Simulation summary

ωB97M-V/SMD//B3LYP-D4 run on aqueous-phase rupture of the Si–O linkage by H₃PO₄ in zirconium silicate modeled as the cluster SiF₃-OZr(OH)₃, 1 M etchant, 3 more waters treated explicitly, associative channel (remark: this method missed its lab check; no saddle was found, so a constrained structure stands in for it; includes the metal's uptake of water; the metal may hold too few waters; forms with a further bridge, which can be much lower, were left out) finished: electronic energy of the third transition state relative to the separated reactants (Si-O breaks) = -77.2 kJ/mol
ωB97M-V/SMD//B3LYP-D4 run on HF attack on a Ge(OH)₃-OGe(OH)₃ cluster representing GeO₂ with Ge–O bond rupture in aqueous medium, 1 M etchant, 2 more waters treated explicitly, associative channel (remark: this method missed its lab check; the vibrations don't confirm a saddle) finished: electronic energy of the third transition state relative to the separated reactants (Ge-O breaks) = -50.3 kJ/mol
ωB97M-V/SMD//B3LYP-D4 run on wet-etch step in which water, helped by H₃PO₄, breaks the Si-O bond of SiF₃-OH in aqueous solution, 1 M etchant, 3 more waters treated explicitly, associative channel (remark: this method missed its lab check; a structure keeps a stray imaginary mode) finished: electronic energy of the third transition state relative to the separated reactants (H transfer) = -40.5 kJ/mol
ωB97M-V/SMD//B3LYP-D4 run on NH₃-assisted hydrolysis of the Si–N bond in the silicon nitride cluster model Si(NHSiH₃)(NH₂)₂-NH₂ in aqueous solution, 1 M etchant, 3 more waters treated explicitly, associative channel (remark: this method missed its lab check) finished: electronic energy of the third transition state relative to the separated reactants (Si-N breaks) = -66.5 kJ/mol, electronic energy of the product complex relative to the separated reactants = -105.5 kJ/mol